Compound, Space group, System, Functional, Remark, Result
PdGeS3, "Cmc21, orthorhombic", "2D form, 2 layers", rev-vdW-DF2, -, cleaving energy 0.28 J/m^2
MgGaAs, C2, "(100) surface, 11.1 Å film", HSE12, doubtful, calculated Eg^dir 0.593 eV
Y2NO, R-3m, "Cl substituting for N, 1 in 7", SevenNet-0 (machine-learned potential), -, substitutional energy 2.15 eV
Ba4PoI4, "C2/m, monoclinic", -, PET-MAD-S 1.6 (machine-learned potential), without LO-TO splitting, maximum zone-center phonon frequency (no LO-TO splitting) 104 1/cm
(110)-oriented AgAu4Mn surface, "P4/mmm, tetragonal", 9.5 Å film, PBEsol, not the ground state, workfunction 4.95 eV
Zn5Be5S8Te2, "Cm, monoclinic", "Zn-site Au (site 3 of 5), 1 in 10", MS-B86bl, doubtful, total magnetic moment per cell 0.341 μ_B; largest local spin magnetic moment μ_spin 0.059 μ_B
Nb2ZrMgO8, "C2, monoclinic", "neutral Mg on the Nb site (site 1 of 2), 24-atom cell", r2SCAN+rVV10, -, calculated widest band gap in the vicinity of the Fermi level 2.388 eV; calculated occupied-unoccupied gap 0.000 eV
GeSeTe, P21/m, "sheet, 1 layer", HSE06, -, calculated E_gap 0.44 eV
FeCr3Mn2O8, "R-3m, rhombohedral", -, TASK, -, largest local spin magnetic moment μ_spin 4.468 μ_B
(100)-oriented NbFeGe2 surface, "P4/nmm, tetragonal", 3.6 Å film, HSE06, -, total magnetic moment per atom 0.45 μB/atom
(100)-oriented Ni5Mn surface, "Cmmm, orthorhombic", 3.5 Å film, PBEsol, -, total magnetic moment per atom 1.21 μB/atom
(101)-oriented In4AgLa5 surface, "P4/mmm, tetragonal", 10.9 Å film, r2SCAN, -, average distance from each atom to its closest neighbor 3.246 Å; z_max − z_min of the slab's atomic positions 10.41 Å; shortest nearest-neighbor distance 3.097 Å
Al5Co2Rh2Ru, "Cm, monoclinic", "Al-site Fe (next to 6 Al, 3 Co, 4 Rh and 1 Ru), 1 in 15", r2SCAN, -, length of lattice vector a 12.40 Å; b 4.135 Å; unit-cell edge length c 5.077 Å; average nearest-neighbor distance at the 14-coordinate dopant site 2.703 Å; atomic volume change ΔΩ/Ω0 0.453 %
SnRhSr, "P4/nmm, tetragonal", -, r2SCAN, -, density of states N(E) averaged over approximately EF ± 0.4 eV 0.712 states/eV per atom
YRuSn3, I4mm, "(100) surface, 4.7 Å film", PBEsol, "doubtful: the cells may differ in a second way, such as a distortion that only some of them made, so their differences needn't come from the stated change", workfunction 4.21 eV
(100)-oriented RhIr2Cr surface, "I-4m2, tetragonal", 7.5 Å film, PBEsol, -, total magnetic moment per atom 0.33 μB/atom
ordered Sr0.5Ca0.5S2, "P4/nbm, tetragonal", -, HSE06, -, calculated E_gap 2.31 eV
PbSbO2I, Cmcm, "(100) surface, 5.7 Å film", HISS, -, conduction band minimum below the vacuum level 4.48 eV
(010)-oriented Ga3InP2As2 surface, "Cm, monoclinic", 4.0 Å film, r2SCAN, -, calculated E_gap 2.01 eV
(100)-oriented SnPb2SSe2 surface, "Imm2, orthorhombic", 4.2 Å film, SCAN, -, IP 4.86 eV
GaNiLa2O6, "C2/m, monoclinic", "neutral O vacancy (site 2 of 2), 40-atom cell", r2SCAN, doubtful, total magnetic moment per cell 4 μ_B
Sn4SeSTe2, Pm, -, r2SCAN, -, "hole conductivity effective mass (directional harmonic mean) 0.370 m₀; Voigt–Reuss–Hill shear modulus 14.09 GPa; Young's modulus (Voigt–Reuss–Hill average) 34.63 GPa; E_mix (ref. Sn2STe and Sn2SeTe, both Pmc21) 0.563 meV atom⁻¹; Poisson's ratio (Hill) 0.229; longitudinal wave velocity of the polycrystalline aggregate 2.655 km s⁻¹"
Ir2Pt, Cmcm, "(010) surface, 11.6 Å film", HSE06, -, calculated E_gap 0.00 eV
(110)-oriented CoMoTiHf surface, "F-43m, cubic", 4.4 Å film, r2SCAN, -, E_surf 2.24 J/m^2